Crystal; Case; Theory; Remark; IR intensity per cell with the field normal to the surface [km/mol]
(101) surface of α-cristobalite SiO2 with 4.9 Q³ silanols/nm²; band of the antisymmetric C-H stretch of CH3 bonded to C (4 modes per cell) at the reacting site after the step O-SiMe3* + SiH2(NEt2)2 → O-SiH2(NEt2)* + SiMe3(NEt2) (earlier: SiMe3(NMe2) binds at O-H and loses NMe2 as HNMe2), cell covering 1.6 square nanometres; rev-vdW-DF2; "not checked against measurements; the product may have lower forms"; 22